Simulation summary

| compound | system | method | remark | intrinsic-atomic-orbital (IAO) charge of O (ground state) [e] |
|---|---|---|---|---|
| a-HfO2/a-InGaZnO4 stack | O atom (bonded to 3 Hf at 2.00 to 2.21 Å; 1.8 Å from the defect's centre; 1.8 Å into the amorphous HfO2 from the interface) at an O vacancy (charge +2; 1.8 Å into the amorphous HfO2 from the interface) in a stack | HSE06 | one small model of the interface | -0.76 |
| layer of (001)-oriented m-HfO2 with an amorphous SiO2 underlayer | O atom (bonded to 2 Hf at 1.92 to 2.39 Å and 1 Y at 2.23 Å; bonded to the added Y; 0.8 Å into the monoclinic HfO2 from the interface) at Y on Hf's site (charge -1; 0.9 Å into the monoclinic HfO2 from the interface) in a stack | HSE06 | one small model of the interface | -0.77 |
| HfO2/SiO2 (IL)/Si(001) | O atom (bonded to 2 Si at 1.66 to 1.67 Å with an angle of 130°; bonded to the added Si; 0.4 Å into the amorphous HfO2 from the SiO2/HfO2 interface nearest the channel's lower face) at Si on Hf's site (charge 0; 1.9 Å into the amorphous HfO2 from the SiO2/HfO2 interface nearest the channel's lower face) in a stack | HSE06 | one small model of the interface; includes a wider rearrangement of the stack | -0.91 |
| a-HfO2/a-InGaZn4O7 stack | O atom (bonded to 1 Ga at 1.85 Å, 2 Zn at 1.91 to 2.08 Å and 1 In at 2.40 Å; 2.4 Å from the defect's centre; 3.5 Å into the amorphous InGaZn4O7 from the interface) at an O vacancy (charge +2; 2.7 Å into the amorphous InGaZn4O7 from the interface) in a stack | HSE06 | one small model of the interface; includes a wider rearrangement of the stack | -1.06 |
| amorphous Al2O3 on amorphous In3GaZn2O8 | O atom (bonded to 1 Zn at 1.94 Å, 1 Ga at 1.99 Å and 1 In at 2.19 Å; 3.1 Å from the defect's centre; 2.7 Å into the amorphous In3GaZn2O8 from the interface) at an O vacancy with added N (charge -1; 0.1 Å into the amorphous In3GaZn2O8 from the interface) in a stack | HSE06 | one small model of the interface | -0.99 |
| 4H-SiC/SiO2 heterostructure formed on the polar faces | O atom (bonded to 3 Si at 1.80 to 1.90 Å; 2.6 Å from the defect's centre; 0.4 Å into the 4H-SiC from the interface at the C face (000-1) of 4H-SiC) at a Si vacancy (charge +1; spin moment 1 μB; 1.4 Å into the 4H-SiC from the interface at the C face (000-1) of 4H-SiC) in a stack | HSE06 | one small model of the interface; atoms move off their sites | -0.80 |
| a-HfO2/a-InGa3Zn2O8 stack | O atom (bonded to 1 O at 1.29 Å and 1 In at 2.23 Å with an angle of 124°; 3.6 Å from the defect's centre; 2.1 Å into the amorphous InGa3Zn2O8 from the interface) at a Ga vacancy with added 2 H (charge +2; spin moment 1 μB; 2.3 Å into the amorphous InGa3Zn2O8 from the interface) in a stack | HSE06 | one small model of the interface; includes a wider rearrangement of the stack; an unsure alignment; atoms move off their sites; the passivant doesn't stay bonded at the defect | -0.21 |
| a-HfO2/a-In3GaZn2O8 stack | O atom (bonded to 1 H at 0.97 Å and 2 Hf at 2.18 to 2.25 Å; bonded to the added H; 1.1 Å into the amorphous HfO2 from the interface) at an O vacancy with added 2 H (charge +4; 0.3 Å into the amorphous In3GaZn2O8 from the interface) in a stack | HSE06 | one small model of the interface; includes a wider rearrangement of the stack; the passivant doesn't stay bonded at the defect | -0.82 |